Computed values

| compound | space group | functional | bulk modulus K [GPa] |
|---|---|---|---|
| Zn2Cu3Mo | P4/mmm | PET-OMat-S (machine-learned potential) | 135 |
| Zr3Mo2Ti3C8 | P3m1 | PBEsol | 173 |
| LuOsSi3 | I4mm | HSE06 | 141 |
| Al3CuSc3Ge2 | P-62m | PET-OMAD-S (machine-learned potential) | 94 |
| MnAl5 | P-62m | PET-OMat-S (machine-learned potential) | 106 |
| Mo2WTa2C5 | P3m1 | PET-OMat-S (machine-learned potential) | 321 |
| Na2Cs2OAt2 | I4/mmm | PBEsol | 13 |
| RhTiAs | F-43m | PBEsol | 173 |